Calculated properties

RuF2Cl2 (Cmmm, #65), on the lattice of RuF2Br2
functional: LDA
net spin moment: 0.39 μB per atom

Sc5SeS4 (Immm), -1.5% uniaxial strain along [100]
functional: r2SCAN
first-shell S bond distance (max.): 2.639 Å
average transverse strain: 0.488 %

Co5Al (P-62m, #189), -2% biaxial strain in the (0001) plane
functional: PBEsol
net spin moment: 1.09 μB per atom

C24H12Cl4N4O2S8 (P-1, #2), at 6 GPa
functional: r2SCAN
theoretical bandgap: 0.00 eV

HgZn3S3Te (R3m, #160)
functional: PBEsol
E_f: -0.50 eV/atom

Li3PSe4 (Pmn2_1, #31), -0.8% biaxial strain in the (010) plane
functional: r2SCAN+D3(BJ)
remark: doubtful
effective mass of electrons: 0.69 m₀

K2CuAuCl6 (I4/mmm, #139), +0.5% biaxial strain in the (001) plane
functional: HSE06
E_strain: -0.005 meV atom⁻¹
mean in-plane stress (negative in compression): 0.185 GPa

SrCaFe2O4 (I4/mmm, #139)
functional: TASK
electronic density of states near the Fermi level (within about 0.2 eV): 0.225 states/eV per atom
near-EF spin polarization: -61.78 %
maximum local spin moment: 3.690 Bohr magnetons

La2Co17 (R-3m, #166)
functional: PET-OMat-S (machine-learned potential)
E_f: -0.04 eV/atom

Na2AlH5 (P4/mmm)
functional: PBEsol
E_f: -0.15 eV/atom

Fe2Pt3Ni2 (Cm, #8), -2% biaxial strain in the (010) plane
functional: EAM (force field)
mean atomic volume: 12.1 Å³ per atom

BaLaFeBiO6 (Cm)
functional: PBEsol
theoretical bandgap: 0.00 eV